{"formula": "MnCl", "sg": "Pm-3m, no. 221", "xc": "HSE06", "E_g (HSE06) [eV]": 0.08}